Compound & Space group & System & Method & Remark & Result \\
\hline
amorphous InGaZnO$_{4}$ capped with amorphous Al$_{2}$O$_{3}$ & - & In atom (bonded to 5 O at 2.11 to 2.41 Å and 1 Cl at 2.58 Å; bonded to the added Cl; 0.4 Å into the amorphous Al2O3 from the interface) at an O vacancy with added Cl (charge +1; 2.1 Å into the amorphous Al2O3 from the interface) in a stack & HSE06 ΔSCF & atoms' shifts narrowly missed their lab check; one small model of the interface; includes a wider rearrangement of the stack & defect-induced shift in the In 3d binding energy of the same atom 0.77 eV \\
β-Ga$_{2}$O$_{3}$ & #12 & substitutional Ca impurity at the Ga site neighboring a substitutional In impurity at the Ga site (CaGa–InGa), charge -1, on the Ga site with 6 O at 1.94 to 2.07 Å, atom: In with 6 O at 2.08 to 2.22 Å, part of the defect & r2SCAN ΔSCF & such values missed their lab check, which had only other elements & In 3d core-level binding energy shift relative to substitutional In on the Ga site in charge state 0 -0.41 eV; initial-state contribution to the In 3d core-level shift relative to substitutional In on the Ga site in charge state 0 -0.41 eV; In 3d XPS shift due to final-state effects (referenced to indium substituting for gallium in the 0 charge state) 0.00 eV \\
amorphous In-Ga-Zn oxide (In:Ga:Zn = 5:1:3) & - & In atom (with a share of the trapped electrons; neighbours O at 2.20, 2.22, 2.23 and 2.25 Å; nearest metal In at 2.91 Å; 1.82 Å from the defect) at an O vacancy with one H 2.5 Å away (charge -1; as H on metal; the missing O was bonded to 2 In, 1 Ga and 1 Zn; the metals nearest to the vacant site are In at 1.8 Å, In at 1.9 Å, In at 2.7 Å, In at 3.3 Å and Ga at 3.6 Å) & LAK ΔSCF on r2SCAN geometries & not checked against measurements; a learned potential made the glass; it may ionize in a larger cell; metals trap two of the electrons, and in HSE06 such forms are almost never as stable as charge +1; without the cell's charged background, about 0.2 eV higher per unit of positive charge & indium 3d core-level binding energy minus its mean value in the film without defects -0.30 eV \\
a-InGaO (In:Ga = 3:1) & - & In atom (neighbours O at 2.06, 2.08, 2.10, 2.16 and 2.32 Å; nearest metal In at 3.22 Å), quenched structure 6, no defects & LAK ΔSCF on r2SCAN geometries & not checked against measurements; a learned potential made the glass & indium 3d core-level binding energy minus its mean value in the film without defects -0.22 eV \\
amorphous In-Ga-Zn oxide (In:Ga:Zn = 2:1:3) & - & metal atom (of those within 4 Å) whose 1s level changes most at interstitial H (charge +1) & r2SCAN ΔSCF & not checked against measurements; a learned potential made the glass; without the cell's charged background, about 0.2 eV higher per unit of positive charge; some sites include a lasting rearrangement of the glass & ΔE$_{B}$(In 3d) relative to the In average in the defect-free film (mean of the 6 sites coordinated to 5 O) 0.28 eV; ΔE$_{B}$(In 3d) relative to the In average in the defect-free film (mean of the 5 sites coordinated to 6 O) 0.05 eV \\
amorphous In-Ga oxide (In:Ga = 1:2) & - & In atom (neighbours O at 2.07, 2.09, 2.15, 2.20 and 2.23 Å; nearest metal Ga at 3.18 Å), defect-free, quenched sample 4 & r2SCAN ΔSCF & not checked against measurements; a learned potential made the glass & indium 3d core-level binding energy minus its mean value in the film without defects 0.00 eV \\
amorphous mixed oxide of indium, gallium and zinc in the atomic proportions 3:2:1 & - & In atom (with a share of the trapped electrons; neighbours O at 2.14, 2.26, 2.27 and 2.34 Å; nearest metal In at 3.00 Å; 4.72 Å from the defect) at interstitial H (charge -1; as a hydroxyl; nearest metals In at 2.4 Å, Zn at 2.4 Å, In at 2.5 Å, Ga at 2.6 Å and In at 3.1 Å) & LAK ΔSCF on r2SCAN geometries & not checked against measurements; a learned potential made the glass; metals trap two of the electrons, and in HSE06 such forms are almost never as stable as charge +1; without the cell's charged background, about 0.2 eV higher per unit of positive charge & indium 3d core-level binding energy minus its mean value in the film without defects -0.35 eV \\
amorphous In-Ga-Zn oxide (In:Ga:Zn = 1:1:2) & - & In atom (with a share of the trapped electrons; neighbours O at 2.14, 2.20 and 2.21 Å; nearest metal Zn at 2.57 Å; 1.72 Å from the defect) at an O vacancy holding one H (charge -1; as H on metal; the missing O was bonded to 1 In, 1 Ga and 2 Zn; nearest metals In at 1.7 Å, Zn at 2.1 Å, Zn at 2.2 Å, Ga at 2.6 Å and Ga at 3.5 Å) & LAK ΔSCF on r2SCAN geometries & not checked against measurements; a learned potential made the glass; metals trap two of the electrons, and in HSE06 such forms are almost never as stable as charge +1; without the cell's charged background, about 0.2 eV higher per unit of positive charge & indium 3d core-level binding energy minus its mean value in the film without defects -0.16 eV \\
amorphous InGaZn$_{4}$O$_{7}$ capped with amorphous Al$_{2}$O$_{3}$ & - & In atom (bonded to 5 O at 2.06 to 2.19 Å; 2.3 Å from the defect's centre; 2.1 Å into the amorphous InGaZn4O7 from the interface) at an O vacancy (charge 0; 1.4 Å into the amorphous InGaZn4O7 from the interface) in a stack & PBEsol ΔSCF on HSE06 geometries & atoms' shifts narrowly missed their lab check; one small model of the interface & In 3d chemical shift from the average binding energy in the bulk-like region of the amorphous InGaZn$_{4}$O$_{7}$ in the absence of the defect -0.13 eV; initial-state contribution to the In 3d core-level shift relative to the mean line position inside defect-free amorphous InGaZn$_{4}$O$_{7}$ -0.09 eV; In 3d CLS, screening part (ref. mean line inside defect-free a-InGaZn$_{4}$O$_{7}$) -0.04 eV \\
amorphous In$_{3}$GaZn$_{2}$O$_{8}$ capped with amorphous Al$_{2}$O$_{3}$ & - & In atom (bonded to 4 O at 1.99 to 2.23 Å; 2.6 Å from the defect's centre; 7.2 Å into the amorphous In3GaZn2O8 from the other interface) at an O vacancy (charge +2; 5.2 Å into the amorphous In3GaZn2O8 from the interface) in a stack & HSE06 ΔSCF & atoms' shifts narrowly missed their lab check; one small model of the interface; includes a wider rearrangement of the stack & In 3d chemical shift from the average binding energy in the bulk-like region of the amorphous In$_{3}$GaZn$_{2}$O$_{8}$ in the absence of the defect 0.98 eV \\
a-InGaO (In:Ga = 2:1) & - & metal atom (of those within 4 Å) whose 1s level changes most at an O vacancy (charge +2) & r2SCAN ΔSCF & not checked against measurements; a learned potential made the glass; without the cell's charged background, about 0.2 eV higher per unit of positive charge; some sites include a lasting rearrangement of the glass & In 3d ⟨ΔE$_{b}$⟩ over 21 In sites (zero at the mean In binding energy of the film without defects) 0.26 eV; minimum In 3d core-level binding-energy shift over 21 In sites (relative to the In mean in the defect-free film) -0.62 eV; XPS binding-energy shift of In 3d from the indium average in the defect-free film (highest value among 21 sites where the probed atom is In) 0.74 eV; ΔE$_{B}$(In 3d) relative to the In average in the defect-free film (mean of the 4 sites coordinated to 4 O) 0.56 eV; ΔE$_{B}$(In 3d) relative to the In average in the defect-free film (mean of the 12 sites coordinated to 5 O) 0.33 eV; ΔE$_{B}$(In 3d) relative to the In average in the defect-free film (mean of the 5 sites coordinated to 6 O) -0.15 eV \\
a-InGaO (In:Ga = 1:5) & - & In atom (with a share of the trapped electrons; neighbours O at 2.16, 2.19, 2.48 and 2.56 Å; nearest metal Ga at 2.61 Å; 1.82 Å from the defect) at an O vacancy with one H 3.2 Å away (charge -1; as H on metal; the missing O was bonded to 3 Ga; the metals nearest to the vacant site are Ga at 1.6 Å, In at 1.8 Å, Ga at 2.1 Å, Ga at 3.1 Å and Ga at 3.4 Å) & HSE06 ΔSCF on r2SCAN geometries & not checked against measurements; a learned potential made the glass; metals trap two of the electrons, and in HSE06 such forms are almost never as stable as charge +1; without the cell's charged background, about 0.2 eV higher per unit of positive charge & indium 3d core-level binding energy minus its mean value in the film without defects -0.66 eV \\
amorphous In-Ga-Zn oxide (In:Ga:Zn = 2:1:2) & - & In atom (with a share of the trapped electrons; neighbours O at 2.08, 2.13, 2.13 and 2.32 Å; H at 2.36 Å; nearest metal Ga at 2.78 Å; 2.23 Å from the defect) at an O vacancy with one H 2.2 Å away (charge -1; as H on metal; the missing O was bonded to 3 In and 1 Ga; the metals nearest to the vacant site are Ga at 1.6 Å, In at 2.2 Å, In at 2.5 Å, In at 2.5 Å and Ga at 3.4 Å) & r2SCAN ΔSCF & not checked against measurements; a learned potential made the glass; it may ionize in a larger cell; metals trap two of the electrons, and in HSE06 such forms are almost never as stable as charge +1; without the cell's charged background, about 0.2 eV higher per unit of positive charge & indium 3d core-level binding energy minus its mean value in the film without defects -0.16 eV \\
amorphous mixed oxide of indium, gallium and zinc in the atomic proportions 4:2:3 & - & metal with a share of the trapped electrons at an O vacancy (charge 0) & HSE06 ΔSCF on r2SCAN geometries & not checked against measurements; a learned potential made the glass; some sites may ionize in a larger cell; some sites include a lasting rearrangement of the glass & In 3d ⟨ΔE$_{b}$⟩ over 24 In sites (zero at the mean In binding energy of the film without defects) -0.38 eV; minimum In 3d core-level binding-energy shift over 24 In sites (relative to the In mean in the defect-free film) -1.06 eV; XPS binding-energy shift of In 3d from the indium average in the defect-free film (highest value among 24 sites where the probed atom is In) 0.08 eV; dispersion (1 s.d.) of indium 3d core-level shifts among the 24 such sites occupied by indium 0.27 eV; ΔE$_{B}$(In 3d) relative to the In average in the defect-free film (mean of the 4 sites coordinated to 3 O) -0.24 eV; ΔE$_{B}$(In 3d) relative to the In average in the defect-free film (mean of the 13 sites coordinated to 4 O) -0.38 eV \\
amorphous mixed oxide of indium, gallium and zinc in the atomic proportions 1:3:6 & - & In atom (with a share of the trapped electrons; neighbours O at 2.18, 2.19, 2.22 and 2.41 Å; nearest metal Zn at 2.59 Å; 2.67 Å from the defect) at interstitial H (charge -1; as a hydroxyl; nearest metals Zn at 2.4 Å, Zn at 2.4 Å, Ga at 2.6 Å, In at 2.7 Å and Ga at 3.0 Å) & HSE06 ΔSCF on r2SCAN geometries & not checked against measurements; a learned potential made the glass; metals trap two of the electrons, and in HSE06 such forms are almost never as stable as charge +1; includes a lasting rearrangement of the glass; without the cell's charged background, about 0.2 eV higher per unit of positive charge & indium 3d core-level binding energy minus its mean value in the film without defects -0.49 eV \\
amorphous In-Ga-Zn oxide (In:Ga:Zn = 3:1:1) & - & In atom (with a share of the trapped electrons; neighbours O at 2.16, 2.17, 2.28 and 2.33 Å; nearest metal In at 2.86 Å; 1.6 Å from the defect) at an O vacancy with one H 2.8 Å away (charge -1; as H on metal; the missing O was bonded to 3 In; the metals nearest to the vacant site are In at 1.6 Å, In at 1.8 Å, In at 2.3 Å, In at 3.2 Å and Ga at 3.6 Å) & r2SCAN ΔSCF & not checked against measurements; a learned potential made the glass; it may ionize in a larger cell; metals trap two of the electrons, and in HSE06 such forms are almost never as stable as charge +1; without the cell's charged background, about 0.2 eV higher per unit of positive charge & indium 3d core-level binding energy minus its mean value in the film without defects -0.22 eV \\
amorphous mixed oxide of indium, gallium and zinc in the atomic proportions 4:1:1 & - & In atom (neighbours O at 2.10, 2.12, 2.15 and 2.23 Å; H at 1.84 Å; nearest metal In at 3.17 Å; 1.84 Å from the defect) at an O vacancy holding two H (charge 0; as two H on metals; the missing O was bonded to 3 In and 1 Zn; nearest metals In at 2.2 Å, Zn at 2.2 Å, In at 2.3 Å, In at 2.5 Å and Ga at 3.2 Å) & r2SCAN ΔSCF & not checked against measurements; a learned potential made the glass & indium 3d core-level binding energy minus its mean value in the film without defects 0.18 eV \\
amorphous In-Ga-Zn oxide (In:Ga:Zn = 3:1:2) & - & In atom (neighbours O at 2.08, 2.13, 2.21, 2.30 and 2.30 Å; H at 2.09 Å; nearest metal Zn at 3.16 Å; 2.07 Å from the defect) at an O vacancy holding two H (charge 0; as two H on metals; the missing O was bonded to 4 In; nearest metals In at 2.1 Å, In at 2.2 Å, In at 2.5 Å, In at 2.5 Å and Ga at 3.6 Å) & HSE06 ΔSCF on r2SCAN geometries & not checked against measurements; a learned potential made the glass & indium 3d core-level binding energy minus its mean value in the film without defects 0.44 eV \\
a-InZnO (In:Zn = 1:2) & - & In atom (neighbours O at 2.04, 2.06, 2.10, 2.20 and 2.47 Å; nearest metal Zn at 3.18 Å), quenched structure 4, no defects & r2SCAN ΔSCF & not checked against measurements; a learned potential made the glass & indium 3d core-level binding energy minus its mean value in the film without defects 0.13 eV \\
amorphous mixed oxide of indium, gallium and zinc in the atomic proportions 10:1:1 & - & In atom (with a share of the trapped electrons; neighbours O at 2.09, 2.13, 2.20 and 2.20 Å; nearest metal In at 2.88 Å; 2.76 Å from the defect) at interstitial H (charge -1; as a hydroxyl; nearest metals In at 2.7 Å, In at 2.8 Å, In at 2.8 Å, In at 3.0 Å and In at 3.0 Å) & LAK ΔSCF on r2SCAN geometries & not checked against measurements; a learned potential made the glass; metals trap two of the electrons, and in HSE06 such forms are almost never as stable as charge +1; includes a lasting rearrangement of the glass; without the cell's charged background, about 0.2 eV higher per unit of positive charge & indium 3d core-level binding energy minus its mean value in the film without defects -0.08 eV \\
amorphous In$_{3}$GaZn$_{2}$O$_{8}$ capped with amorphous HfO$_{2}$ & - & In atom (bonded to 5 O at 2.11 to 2.28 Å and 1 N at 2.36 Å; bonded to the added N; 2.7 Å into the amorphous In3GaZn2O8 from the interface) at N on O's site with added H (charge 0; 2.4 Å into the amorphous In3GaZn2O8 from the interface) in a stack & r2SCAN ΔSCF on HSE06 geometries & atoms' shifts narrowly missed their lab check; one small model of the interface & defect-induced shift in the In 3d binding energy of the same atom 0.28 eV \\
a-InZnO (In:Zn = 1:3) & - & In atom (neighbours O at 2.08, 2.10, 2.17 and 2.27 Å; H at 1.81 Å; nearest metal Zn at 3.22 Å; 1.81 Å from the defect) at an O vacancy holding two H (charge +2; as one H on metal and a hydroxyl; the missing O was bonded to 1 In and 3 Zn; nearest metals In at 1.9 Å, Zn at 2.2 Å, Zn at 2.2 Å, Zn at 2.3 Å and In at 3.3 Å) & r2SCAN ΔSCF & not checked against measurements; a learned potential made the glass; without the cell's charged background, about 0.2 eV higher per unit of positive charge & indium 3d core-level binding energy minus its mean value in the film without defects 0.33 eV \\
a-InGaO (In:Ga = 1:1) & - & In atom (with a share of the trapped electrons; neighbours O at 2.18, 2.19, 2.22, 2.31 and 2.49 Å; nearest metal Ga at 2.79 Å; 4.82 Å from the defect) at an O vacancy holding one H (charge -1; as H on metal; the missing O was bonded to 1 In and 2 Ga; nearest metals Ga at 1.7 Å, In at 2.0 Å, Ga at 3.0 Å, Ga at 3.5 Å and Ga at 3.5 Å) & r2SCAN ΔSCF & not checked against measurements; a learned potential made the glass; it may ionize in a larger cell; metals trap two of the electrons, and in HSE06 such forms are almost never as stable as charge +1; includes a lasting rearrangement of the glass; without the cell's charged background, about 0.2 eV higher per unit of positive charge & indium 3d core-level binding energy minus its mean value in the film without defects -0.56 eV \\
wurtzite ZnO & - & substitutional In impurity at the Zn site neighboring a substitutional Li impurity at the Zn site (InZn–LiZn), charge 0, atom: In with 4 O at 2.02 to 2.10 Å, part of the defect & PBEsol ΔSCF on r2SCAN geometries & such values missed their lab check, which had only other elements & In 3d core-level binding energy shift relative to substitutional In on the Zn site in charge state +1 -0.49 eV \\
zinc-blende InP & F-43m & C on P's site next to a vacancy of P, charge +2, atom: In with 1 C at 2.17 Å, 2 P at 2.55 Å and 1 In at 3.38 Å, 2.2 Å from the defect & PBEsol ΔSCF on r2SCAN geometries & such values missed their lab check, which had only other elements; one k-point can split like atoms by about 0.3 eV & In 3d core-level shift relative to the perfect crystal 0.68 eV \\
a-InZnO (In:Zn = 2:1) & - & In atom (neighbours O at 2.06, 2.09, 2.11, 2.20, 2.35 and 2.35 Å; nearest metal In at 2.99 Å; 2.77 Å from the defect) at interstitial H (charge +1; as a hydroxyl; nearest metals Zn at 2.4 Å, In at 2.8 Å, In at 2.8 Å, In at 2.9 Å and In at 3.2 Å) & LAK ΔSCF on r2SCAN geometries & not checked against measurements; a learned potential made the glass; without the cell's charged background, about 0.2 eV higher per unit of positive charge & indium 3d core-level binding energy minus its mean value in the film without defects 0.12 eV \\
a-InZnO (In:Zn = 1:5) & - & In atom (with a share of the trapped electrons; neighbours O at 2.13, 2.17 and 2.35 Å; nearest metal Zn at 2.64 Å; 2.64 Å from the defect) at interstitial H (charge -1; as a hydroxyl; nearest metals Zn at 2.2 Å, Zn at 2.3 Å, Zn at 2.4 Å, Zn at 2.4 Å and Zn at 2.5 Å) & LAK ΔSCF on r2SCAN geometries & not checked against measurements; a learned potential made the glass; metals trap two of the electrons, and in HSE06 such forms are almost never as stable as charge +1; includes a lasting rearrangement of the glass; without the cell's charged background, about 0.2 eV higher per unit of positive charge & indium 3d core-level binding energy minus its mean value in the film without defects 0.06 eV \\
amorphous InGa$_{3}$Zn$_{2}$O$_{8}$ capped with amorphous Al$_{2}$O$_{3}$ & - & In atom (bonded to 6 O at 2.07 to 2.43 Å; bonded to the added O; 5.6 Å into the amorphous InGa3Zn2O8 from the other interface) at interstitial O (charge 0; 6.4 Å into the amorphous InGa3Zn2O8 from the interface) in a stack & HSE06 ΔSCF & atoms' shifts narrowly missed their lab check; one small model of the interface; includes a wider rearrangement of the stack; atoms move off their sites & defect-induced shift in the In 3d binding energy of the same atom 0.12 eV \\
amorphous mixed oxide of indium, gallium and zinc in the atomic proportions 5:1:6 & - & In atom (with a share of the trapped electrons; neighbours O at 2.12, 2.24, 2.33 and 2.45 Å; nearest metal In at 2.99 Å; 2.13 Å from the defect) at an O vacancy holding one H (charge -1; as H on metal; the missing O was bonded to 4 In; nearest metals In at 1.5 Å, In at 2.1 Å, In at 2.2 Å, In at 2.5 Å and Zn at 3.7 Å) & LAK ΔSCF on r2SCAN geometries & not checked against measurements; a learned potential made the glass; it may ionize in a larger cell; metals trap two of the electrons, and in HSE06 such forms are almost never as stable as charge +1; without the cell's charged background, about 0.2 eV higher per unit of positive charge & indium 3d core-level binding energy minus its mean value in the film without defects -0.51 eV \\
amorphous In-Zn oxide (In:Zn = 1:1) & - & In atom (with a share of the trapped electrons; neighbours O at 2.11, 2.22, 2.27 and 2.34 Å; nearest metal Zn at 2.57 Å; 1.97 Å from the defect) at an O vacancy with one H 2.0 Å away (charge -1; as H on metal; the missing O was bonded to 3 In and 1 Zn; the metals nearest to the vacant site are Zn at 1.5 Å, In at 2.0 Å, In at 2.3 Å, In at 2.8 Å and In at 3.0 Å) & LAK ΔSCF on r2SCAN geometries & not checked against measurements; a learned potential made the glass; it may ionize in a larger cell; metals trap two of the electrons, and in HSE06 such forms are almost never as stable as charge +1; without the cell's charged background, about 0.2 eV higher per unit of positive charge & indium 3d core-level binding energy minus its mean value in the film without defects -0.48 eV \\
amorphous mixed oxide of indium, gallium and zinc in the atomic proportions 2:3:1 & - & metal atom (of those within 4 Å) whose 1s level changes most at an O vacancy (charge +2) & r2SCAN ΔSCF & not checked against measurements; a learned potential made the glass; without the cell's charged background, about 0.2 eV higher per unit of positive charge; some sites include a lasting rearrangement of the glass & ΔE$_{B}$(In 3d) relative to the In average in the defect-free film (mean of the 4 sites coordinated to 4 O) 0.57 eV; ΔE$_{B}$(In 3d) relative to the In average in the defect-free film (mean of the 9 sites coordinated to 5 O) 0.47 eV; Zn 2p ⟨ΔE$_{b}$⟩ over 4 Zn sites (zero at the mean Zn binding energy of the film without defects) 0.41 eV; minimum Zn 2p core-level binding-energy shift over 4 Zn sites (relative to the Zn mean in the defect-free film) 0.01 eV; XPS binding-energy shift of Zn 2p from the zinc average in the defect-free film (highest value among 4 sites where the probed atom is Zn) 0.90 eV \\
diamond-cubic Ge & Fd-3m & In on Ge's site next to N on Ge's site, at the measured lattice, charge 0, atom: In with 1 N at 2.34 Å and 3 Ge at 2.60 to 2.61 Å, part of the defect & r2SCAN ΔSCF & such values missed their lab check, which had only other elements; one k-point can split like atoms by about 0.3 eV & In 3d core-level binding energy shift relative to substitutional In on the Ge site in charge state -1 0.79 eV; initial-state contribution to the In 3d core-level shift relative to substitutional In on the Ge site in charge state -1 0.64 eV; In 3d XPS shift due to final-state effects (referenced to indium substituting for germanium in the -1 charge state) 0.15 eV \\